{"compound": "CuAl3", "space_group": "P-3m1", "system": "(10-10) surface, 7.2 Å film", "method": "PBE+D3(BJ)", "work function [eV]": 4.12}